Calculated properties

Within rev-vdW-DF2, the transfer of one hydrogen atom from CH₃OH* to the surface, leaving CH₃O*, on Ru(0001) initially covered with 1.3 Cp rings/nm² (1.59 nm² surface supercell) (remark: this method missed its lab check on clean surfaces' barriers) is found to have an E_a from the adsorbed reactant of 0.62 eV and an E_a,rev (from separately adsorbed products) of 1.29 eV.
the reaction AlH2Cl* → AlH2* + Cl* on Al/Cu-terminated θ-CuAl2(101) was studied in rev-vdW-DF2 (remark: this method missed its lab check), where its E_a from the adsorbed reactant equals 0.22 eV and its apparent activation energy relative to the gas-phase reactant equals -1.29 eV.
the loss of one H atom from adsorbed HCHO to the Mo(110) surface, leaving HCO* and H*, at a chlorine precoverage of 8.9 atoms per nm² (1.12 nm² surface supercell) was studied in r²SCAN+rVV10//rev-vdW-DF2 (remark: the same calculation in rev-vdW-DF2 missed its lab check on clean surfaces' barriers; the layer rearranges into a higher form than its reference, and a lower one may exist), where its E_a from the adsorbed reactant equals 0.62 eV, its E_a,rev (from separately adsorbed products) equals 0.83 eV and its transition-state energy relative to that on the clean surface, both referenced to the gas phase equals 1.90 eV.
Within optB88-vdW//rev-vdW-DF2, the reaction Rh(EtCp)(chd)* → Rh(cyclo[C(CHCH3)CHCHCHCH])(chd)* + H* on Rh(211) (chd: 1,3-cyclohexadiene) (remark: the same calculation in rev-vdW-DF2 missed its lab check; an adsorbate's ring lies on the surface, and has nearly left its metal) is found to have an E_a from the adsorbed reactant of 0.81 eV.
the reaction HCOOH* → CHOH* + O* on Ir(111) precovered with 2.5 Me-amd per nm² (1.61 nm² cell, Me-amd: N,N'-dimethylacetamidinate) was studied in r²SCAN+rVV10//rev-vdW-DF2 (remark: the same calculation in rev-vdW-DF2 missed its lab check on clean surfaces' barriers), where its E_a from the adsorbed reactant equals 0.85 eV and its E_a,rev (from separately adsorbed products) equals 0.56 eV.
Within r²SCAN+rVV10//rev-vdW-DF2, adsorbed cyclo[C(CH₂CH₃)(SiH₃)CHCHCHCH] → adsorbed ethylcyclopentadienyl + adsorbed SiH₃ on NiSi(010), Ni/Si-terminated, axes b < a < c (remark: the same calculation in rev-vdW-DF2 missed its lab check) is found to have an E_a from the adsorbed reactant of 1.44 eV and an apparent activation energy relative to the gas-phase reactant of -1.78 eV.
Within optB88-vdW//rev-vdW-DF2, the reaction AlClI* → AlCl* + I* on Al-terminated NiAl(100) (remark: the same calculation in rev-vdW-DF2 missed its lab check; the saddle is mainly another motion than the bond's breaking) is found to have an E_a from the adsorbed reactant of 0.02 eV.
Within rev-vdW-DF2, the reaction SiHCl3* → SiHCl2* + Cl* on Si-terminated CoSi2(111) precovered with 4.0 (Cp) per nm² (1.49 nm² cell) (remark: this method missed its lab check on clean surfaces' barriers; the layer has a lower arrangement that the search missed; the barrier may be too low, as DFT didn't follow the whole path) is found to have an E_a from the adsorbed reactant of 1.84 eV and an apparent activation energy relative to the gas-phase reactant of 1.40 eV.
SiH₄(a) → SiH₃(a) + H(a) on Si-terminated NbSi₂(101̄2) predosed to a coverage of 16.9 Nb atoms/nm² (1.53 nm² surface supercell) was studied in RPBE//rev-vdW-DF2 (remark: the surface itself rearranges; the layer rearranges into a lower form than its reference; an adsorbed state may be short-lived; it may split as it lands; counts from the reactant's rearranged layer; the layer is metastable), where its E_a from the adsorbed reactant equals 0.00 eV.
the step AlH(CH₃)Cl* → AlHCl* + CH₃* on the (001) surface of η2-CuAl (b < c < a) with Al/Cu termination was studied in RPBE//rev-vdW-DF2, where its E_a from the adsorbed reactant equals 0.73 eV and its apparent activation energy relative to the gas-phase reactant equals -0.65 eV.
Within optB88-vdW//rev-vdW-DF2, the reaction SiBrI* → SiI* + Br* on Si-terminated Mo5Si3(110) (remark: the same calculation in rev-vdW-DF2 missed its lab check) is found to have an E_a from the adsorbed reactant of 0.61 eV.
the surface reaction Ru(CO)₄(a) → Ru(CO)₃(a) + CO(a) on Al-terminated RuAl(100) with H preadsorbed at 13.0 atoms nm⁻² (1.07 nm² surface supercell) was studied in rev-vdW-DF2 (remark: this method missed its lab check on clean surfaces' barriers; the layer rearranges into a higher form than its reference, and a lower one may exist; it may split as it lands; the saddle has no imaginary mode on a rigid slab), where its E_a from the adsorbed reactant equals 0.09 eV.
the elementary step AlClI₂* → AlI₂* + Cl* on D0₂₃-type ZrAl₃(110) with Al termination was studied in r²SCAN+rVV10//rev-vdW-DF2 (remark: the same calculation in rev-vdW-DF2 missed its lab check), where its E_a from the adsorbed reactant equals 0.13 eV and its apparent activation energy relative to the gas-phase reactant equals -2.48 eV.